Simulation summary

Ta(CH2)(CH3) adspecies on the Si termination of TaSi2(10-12) was studied in rev-vdW-DF2, where its shortest bond from adsorbate Ta to surface Si equals 2.50 Å, its shortest bond from adsorbate Ta to surface Ta equals 3.12 Å, its shortest bond from adsorbate C to surface Si equals 1.90 Å, its shortest bond from adsorbate C to surface Ta equals 2.42 Å, its longest Ta-C bond length within the adsorbate equals 2.31 Å and its Ta-H bond length within the adsorbate equals 2.24 Å.